First-principles data

Task: estimate the RPBE//rev-vdW-DF2 result for Al(CH3)3 adsorbed on the Mo(110) surface with 2.3 preadsorbed Cp ligands per nm² (periodic surface cell of 1.75 square nanometres) (remark: the same calculation in rev-vdW-DF2 missed its lab check on clean surfaces; an adsorbed state may be short-lived; it may split as it lands; the clean surface's cell may differ in width).
Answer: adsorption energy penalty vs. the clean surface (positive = weaker binding) 0.75 eV

Q: What does LAK ΔSCF on r2SCAN geometries give for a W atom (bonded to 1 O at 2.31 Å and 8 W at 2.67 to 3.33 Å; 2.7 Å from the defect's centre; 0.3 Å outside the electrode's outer plane) at Si on Hf's site (2.8 Å into the monoclinic HfO2(010) from the electrode's outer plane) in a stack of monoclinic HfO2(010) with tungsten(110) top and bottom electrodes (remark: atoms' shifts narrowly missed their lab check; one small model of the interface; includes a wider rearrangement of the stack; atoms move off their sites)?
A: The ΔEB(W 4f) relative to the same atom in the defect-free system is 0.30 eV.

Task: estimate the HSE06 ΔSCF on r2SCAN geometries result for the hafnium–hydrogen complex (Hf_Al–H_i) in rhombohedral perovskite lanthanum aluminate (charge 0, atom: Hf with 1 H at 1.88 Å and 6 O at 2.02 to 2.10 Å, part of the defect) (remark: such values missed their lab check, which had only other elements; the frozen core may make Hf's shifts 10 to 20% too large).
Answer: ΔEB(Hf 4f) relative to Hf_Al (q = +1) -0.50 eV

Task: estimate the r2SCAN result for Ti2N in P42/mnm (anti-rutile-type structure, in tension along [001], other stresses relaxed).
Answer: strain energy at 15% tensile strain 243.2 meV/atom, strain energy at 17.5% tensile strain 309.9 meV/atom, strain energy at 20% tensile strain 379.5 meV/atom, strain energy at 22.5% tensile strain 450.9 meV/atom, strain energy at 25% tensile strain 523.1 meV/atom and strain energy at 27.5% tensile strain 595.4 meV/atom

Q: What does DD-r2SCAN give for the fluorine–yttrium complex (F_O–Y_Zr) in baddeleyite (zirconia) (ground-state configuration in each charge state) (remark: not checked against measurements)?
A: The trap level Et − Ev (0/-) is 5.67 eV, the shift per unit pressure of the (0/-1) defect level measured from the valence band edge, ET − EV is 23 meV/GPa and the d[EC − ε(0/-1)]/dP is -21 meV/GPa.

Q: What does r2SCAN+rVV10 give for one C atom on free-standing graphene with a divacancy whose 4 rim atoms are replaced by N and O in turn (remark: only between two bound sites, not for getting free; assumes that the spin changes freely; leaving the opening costs more; changing places with one of the sheet's atoms may be far easier)?
A: The zero-point energy correction to the permeation barrier from the adsorption site is 0.01 eV.

Q: What does PBEsol ΔSCF on r2SCAN+rVV10 geometries give for a Hf atom (bonded to 4 Cl, and to 2 N of the surface) of intact adsorbed HfCl4 on GaN(10-10), with one NH2 on each top Ga and one H on each top N (coverage 1.01 per nm²) (remark: not checked against measurements; less sure for a transition metal in a compound)?
A: The Hf 4f7/2 BE shift from Hf with 4 bonded Cl neighbors in HfCl4 vapor is -3.21 eV.

Task: estimate the DD-PBE0 result for one excess H₂O, molecular or hydrolysed into two hydroxyls, in a-InGaO (In:Ga = 1:5) (at a site beside a void where it rests at charge 0 as two hydroxyls, with O bonded to Ga at 1.97 Å, Ga at 2.12 Å, and O bonded to Ga at 1.93 Å, In at 2.17 Å, Fermi level at the conduction band minimum, against water vapour) (remark: a learned potential made the glass; not checked against measurements, and a related check on crystals missed; without dispersion; one site in one model).
Answer: E_form, charge state 0 -0.87 eV

Q: What does r2SCAN on r2SCAN+rVV10 geometries give for the reaction Ca-O + NH3 → Ca-NH2 + H-O of one molecule with one Ca-O bond in amorphous CaMgSi2O6 (at one 2.31 Å bond picked for a low transition state and for a low product, with the attacked Ca bonded to 6 O, and the leaving O to 1 Si and 2 Ca at angles of 108° and 132° to the bond) (remark: the same calculation in r2SCAN+rVV10 missed its lab check on reaction energies; a learned potential made the glass; other bonds change too; the search is unsure in glasses with a metal; the attacked bond doesn't fully break)?
A: The energy change on reaction, starting from the free gas and the gas-free glass (negative when favoured) is 0.70 eV.

Q: What does r2SCAN give for an O atom (bonded to 1 In and 2 Zn; 3.14 Å from the defect) at an O vacancy (charge +2; the missing O was bonded to 1 Ga and 3 Zn; nearest metals Zn at 2.2 Å, Ga at 2.2 Å, Zn at 2.2 Å, Zn at 2.6 Å and Ga at 3.2 Å) in amorphous In-Ga-Zn oxide (In:Ga:Zn = 2:1:3) (remark: such values missed their lab check; a learned potential made the glass; includes a lasting rearrangement of the glass)?
A: The oxygen-17 quadrupolar coupling C_Q is 4.38 MHz and the η (EFG) is 0.39.

Q: What does RPBE give for a single Ru adatom on Au(111) under 3% of biaxial compression (remark: not checked against measurements)?
A: The adatom migration barrier for hopping in the most favorable direction is 0.125 eV.

Task: estimate the r2SCAN+rVV10 result for the reaction Nb-O + HCl → Nb-Cl + H-O of one molecule with one Nb-O bond in amorphous Nb2O5 (at one 1.79 Å bond picked for a low transition state, with the attacked Nb bonded to 6 O, and the leaving O to 2 Nb at an angle of 144° to the bond, before the molecule comes) (remark: a learned potential made the glass).
Answer: Bader charge on the attacked Nb atom 2.87 e and Bader charge on the leaving O atom -1.08 e